Calculated properties

Q: What does LAK give for an O vacancy in a TiN(001)/amorphous HfO2/TiN(001) stack (3-fold Hf-coordinated site in a-HfO2, 4.3 Å from the electrode's outermost plane at interface 2, 8.6×10¹³ cm⁻²) (remark: one site in one model; only its sign was checked against measurements)?
A: The electron barrier shift (positive for an increase in effective work function) is -0.01 eV.